Calculated properties

At the HISS level, the (010) surface of Mg2GeSiN4 [Pmn21] (11.4 Å film) shows a calculated minimum vertical band gap of 3.837 eV.
At the evGW0@r2SCAN level, a two-dimensional crystal of TeSe2 [C2, No. 5] (2-layer slab) shows a calculated minimum vertical band gap of 3.089 eV.
According to HISS, SrSbO2Cl [P2_1/m, No. 11] has a calculated minimum vertical band gap of 5.171 eV.
At the HSEsol level, a Be2ZnSe3(010) slab [Cc, No. 9] (d_slab = 11.3 Å) shows a calculated minimum vertical band gap of 3.717 eV.
At the GGA-PBEsol level, a NaBi2NbO6(010) slab [P2_1/c, No. 14] (d_slab = 9.1 Å) shows a calculated minimum vertical band gap of 2.435 eV.
According to r²SCAN, a Tl2TiO3(100) slab [Pnma, No. 62] (d_slab = 18.9 Å) (remark: doubtful: the cells may differ in a second way, such as a distortion that only some of them made, so their differences needn't come from the stated change) has a calculated minimum vertical band gap of 2.534 eV.
At the GW (G0W0@r2SCAN) level, a Cs2TlCl5(100) slab [I4mm, No. 107] (d_slab = 11.6 Å) shows a calculated minimum vertical band gap of 5.740 eV.
At the vdW-DF3-opt2 level, an ordered Ga0.4Al0.6As(010) slab [Cm, No. 8] (d_slab = 8.0 Å) shows a calculated minimum vertical band gap of 1.387 eV.